Computed values

rev-vdW-DF2//r2SCAN+rVV10 gives HBr on mono-H-terminated Si(100)-(2×1), both dimer atoms carrying one H each (not dissociated, surface concentration 0.85E14 cm-2) (remark: not checked against measurements) an adsorption energy (negative if bound) of -0.17 eV.
RPBE-D3//r2SCAN+rVV10 predicts that GeH4 adsorbed on amorphous InGaZnO4 with 6.9 OH per nm² (coverage 0.86 per nm², intact) (remark: not checked against measurements; one small patch, and a learned potential made the glass; the surface is metastable, as it has a lower form) has an adsorption energy (negative if bound) of -0.35 eV.
r2SCAN+rVV10//rev-vdW-DF2 predicts that surface-bound SiCl2F2 on silicon-terminated tetragonal WSi2(112) (remark: the same calculation in rev-vdW-DF2 missed its lab check) has an adsorption energy (negative if bound) of -0.34 eV and a formation energy (against HF(g), SiH4(g), HCl(g) and H2(g)) of -4.76 eV.
RPBE-D3//r2SCAN+rVV10 predicts that WCp2H2 adsorbed on α-cristobalite SiO2(101) with 4.9 single silanols per nm² (not dissociated, surface concentration 0.61E14 cm-2) (remark: the same calculation in r2SCAN+rVV10 missed its lab check) has an adsorption energy (negative if bound) of -1.07 eV.
rev-vdW-DF2 predicts that aniline adsorbed on bare TiN(111), ending in Ti (not dissociated, surface concentration 1.08E14 cm-2) (remark: the same calculation in r2SCAN+rVV10 missed its lab check; may include a change of the slab's magnetic state) has an adsorption energy (negative if bound) of -4.27 eV.
optB88-vdW//rev-vdW-DF2 predicts that adsorbed CH2CHOH on Pt(111) (remark: the same calculation in rev-vdW-DF2 missed its lab check) has an adsorption energy (negative if bound) of -1.49 eV and a formation energy (against CH4(g), H2O(g) and H2(g)) of 1.42 eV.
RPBE//rev-vdW-DF2 gives SiF4 adsorbate on Mo3Si(110), Si-terminated (remark: the same calculation in rev-vdW-DF2 missed its lab check) an adsorption energy (negative if bound) of 0.10 eV and a formation energy (against HF(g), SiH4(g) and H2(g)) of -4.53 eV.
HSE06-D3//r2SCAN+rVV10 gives MeOH adsorbed on hydroxylated rutile SnO2(110), with 4.7 terminal OH and 4.7 bridging OH per nm² (coverage 0.78 per nm², intact) (remark: not checked against measurements; depends on the slab's thickness) an adsorption energy (negative if bound) of -0.68 eV.
r2SCAN+rVV10 predicts that atomic fluorine adsorbate on unpassivated GaP(110) (areal density of adsorbates: 0.80 nm⁻²) (remark: this method missed its lab check) has an adsorption energy (negative if bound) of -3.67 eV and an adsorption energy (against half a free F2 molecule) of -2.81 eV.
HSE06-D3//r2SCAN+rVV10 predicts that SiMe3Cl adsorbed on hydroxylated monoclinic HfO2(001), with 7.6 bridging OH per nm² (not dissociated, surface concentration 0.95E14 cm-2) (remark: not checked against measurements; at best metastable, as a reacted form is lower in r2SCAN+rVV10) has an adsorption energy (negative if bound) of -0.75 eV.
rev-vdW-DF2 gives SiF3N(CH3)2 adsorbed on Si-terminated tetragonal MoSi2(112) (remark: this method missed its lab check) an adsorption energy (negative if bound) of -0.83 eV and a formation energy (against CH4(g), NH3(g), SiH4(g), HF(g) and H2(g)) of -3.40 eV.
optB88-vdW//rev-vdW-DF2 gives adsorbed SiO on Ir(211) (remark: the same calculation in rev-vdW-DF2 missed its lab check) an adsorption energy (negative if bound) of -3.78 eV and a formation energy (against H2O(g), SiH4(g) and H2(g)) of -2.55 eV.